Calculated properties

V_O near the SiO2/4H-SiC interface, polar (0001) and (000-1) faces, 3.1 Å into the amorphous SiO2 from interface 1, the Si face, (0001), of 4H-SiC against SiO2, total charge +1, reaction: Si-H-Si → Si-Si + H on a nearby anion; HSE06 + transition-state theory with a kT/h prefactor (remark: one path at one site in one model; not checked against measurements); log10 of the zero-point-corrected forward rate per second (at 125 °C) -16.3; log10 of the zero-point-corrected forward rate per second (at 400 °C) -4.1; log10 of the zero-point-corrected reverse rate per second (at 125 °C) -12.9; log10 of the zero-point-corrected reverse rate per second (at 400 °C) -2.1
a Ge dangling bond (backed by three Ge) near the interface of HfO2 on Ge(001), 0.7 Å into the Ge from interface 2, the lower (001) face of Ge against HfO2, total charge 0, reaction: Ge-H → bare Ge + H in a nearby bond; HISS + transition-state theory with a kT/h prefactor (remark: one path at one site in one model; not checked against measurements); log10 of the zero-point-corrected forward rate per second (at 125 °C) -13.2; log10 of the zero-point-corrected forward rate per second (at 400 °C) -2.3; log10 of the zero-point-corrected reverse rate per second (at 125 °C) 6.0; log10 of the zero-point-corrected reverse rate per second (at 400 °C) 9.1